Formula & Space group & System & Theory & Remark & Result & measured \\
\hline
double perovskite MoZnBa2O6 & - & at 4 gigapascals & PBE & doubtful & lowest zone-center optical phonon frequency (negative if imaginary) 119.0 cm-1 & - \\
In2PAs & P-4m2 & - & PBEsol & - & lowest zone-center optical phonon frequency (negative if imaginary) 56.71 cm-1 & - \\
GeSi3 & P-4m2 & (100)-plane biaxial strain: +3%, cell clamped out of plane & MACE-MPA-0 (machine-learned potential) & - & lowest zone-center optical phonon frequency (negative if imaginary) 140.4 cm-1 & - \\
CoNiSi4 & P4/mmm & -3% biaxial strain in the (001) plane & SevenNet-0 (machine-learned potential) & - & lowest zone-center optical phonon frequency (negative if imaginary) 113.0 cm-1 & - \\
C15 Pt2Na & Fd-3m & - & PBE & - & lowest zone-center optical phonon frequency (negative if imaginary) 71.55 cm-1 & - \\
SnPbSSe & Pmm2 & - & PBEsol & - & lowest zone-center optical phonon frequency (negative if imaginary) 34.31 cm-1 & - \\
HgSrPBr & Pmm2 & +2% uniaxial strain parallel to [010] & PBE+D3(BJ) & - & lowest zone-center optical phonon frequency (negative if imaginary) 38.76 cm-1 & - \\
Al2NiW & Fm-3m & - & MACE-MPA-0 (machine-learned potential) & - & lowest zone-center optical phonon frequency (negative if imaginary) 157.4 cm-1 & - \\
HfSiC2 & P3m1 & - & r²SCAN & - & lowest zone-center optical phonon frequency (negative if imaginary) 37.94 cm-1 & - \\
LaNdO3 & P3m1 & - & MACE-MPA-0 (machine-learned potential) & - & lowest zone-center optical phonon frequency (negative if imaginary) 96.38 cm-1 & - \\
Rb4ZrSe4 & P-43m & - & MACE-MPA-0 (machine-learned potential) & - & lowest zone-center optical phonon frequency (negative if imaginary) 32.16 cm-1 & - \\
half-Heusler LuPtBi & F-43m & - & PBEsol & - & lowest zone-center optical phonon frequency (negative if imaginary) 120.9 cm-1 & - \\
alpha-SrSi2 & - & biaxial ε∥ = -4.5%, (111) plane & PET-OMat-S (machine-learned potential) & - & lowest zone-center optical phonon frequency (negative if imaginary) 76.61 cm-1 & - \\
CaCNSb & R3m & at 0.5 GPa & MACE-MPA-0 (machine-learned potential) & - & lowest zone-center optical phonon frequency (negative if imaginary) 88.91 cm-1 & - \\
L12 Fe3Al & Pm-3m & - & PET-OMat-S (machine-learned potential) & - & lowest zone-center optical phonon frequency (negative if imaginary) 221.2 cm-1 & - \\
Ga4AlAs5 & I-4m2 & - & MACE-MPA-0+D3(BJ) (machine-learned potential) & - & lowest zone-center optical phonon frequency (negative if imaginary) 59.62 cm-1 & - \\
Ga2AlTl3S3Se3 & Cm & - & PET-MAD-S 1.6+D3(BJ) (machine-learned potential) & - & lowest zone-center optical phonon frequency (negative if imaginary) 38.39 cm-1 & - \\
zinc-blende SiC & - & -1.5% uniaxial strain parallel to [001] & PBE+D3(BJ) & - & lowest zone-center optical phonon frequency (negative if imaginary) 798.7 cm-1 & - \\
Zr3N4 & I-43d & - & PBEsol & - & lowest zone-center optical phonon frequency (negative if imaginary) 59.60 cm-1; mean electronic dielectric constant ε∞ 7.373; directionally averaged long-wavelength refractive index 2.715; optical birefringence (extraordinary minus ordinary) 0.000 & Zr3N4 (phase not stated): refractive index 3.2 \\
Mo3Nb3CN5 & P3m1 & - & MACE-MPA-0 (machine-learned potential) & doubtful: it relaxed to a cell whose proportions differ from the given one's by over 8% & lowest zone-center optical phonon frequency (negative if imaginary) -128.4 cm-1 & - \\
CuKH3 & I4/mcm & +2.4% [110] uniaxial strain, lateral dimensions fixed & r²SCAN & doubtful: the cells may differ in a second way, such as a distortion that only some of them made, so their differences needn't come from the stated change & lowest zone-center optical phonon frequency (negative if imaginary) 86.55 cm-1 & - \\
Na3PSe4 & I-43m & at the lattice parameters of Na3SbSe4 & LDA & - & lowest zone-center optical phonon frequency (negative if imaginary) 59.09 cm-1 & - \\
In & I4_1/amd & - & PET-MAD-S 1.6 (machine-learned potential) & - & lowest zone-center optical phonon frequency (negative if imaginary) -27.17 cm-1 & - \\
Nb2SrLi2Se7 & I4/mmm & - & MACE-MPA-0 (machine-learned potential) & - & lowest zone-center optical phonon frequency (negative if imaginary) -102.9 cm-1 & - \\
MoNi & P-6m2 & - & EAM (force field) & - & lowest zone-center optical phonon frequency (negative if imaginary) 90.61 cm-1 & - \\
MgCaAsCl & Pmm2 & - & LDA & - & lowest zone-center optical phonon frequency (negative if imaginary) 52.70 cm-1 & - \\
hcp Li & P63/mmc & - & PET-OMAD-S (machine-learned potential) & - & lowest zone-center optical phonon frequency (negative if imaginary) 126.2 cm-1 & - \\
C & Fmmm & - & GFN1-xTB (tight binding) & - & lowest zone-center optical phonon frequency (negative if imaginary) 763.9 cm-1 & - \\
LaAu3SiAl & P2/m & - & PET-OMat-S (machine-learned potential) & - & lowest zone-center optical phonon frequency (negative if imaginary) -27.28 cm-1 & - \\
CuAl & P-6m2 & +2% uniaxial strain parallel to [1-100] & EAM (force field) & - & lowest zone-center optical phonon frequency (negative if imaginary) 160.3 cm-1 & - \\
AlCuTi & P3m1 & - & PET-OMat-S (machine-learned potential) & - & lowest zone-center optical phonon frequency (negative if imaginary) 92.65 cm-1 & - \\
Eu3STe2 & P-3m1 & - & SevenNet-l3i5 (machine-learned potential) & - & lowest zone-center optical phonon frequency (negative if imaginary) 52.12 cm-1 & - \\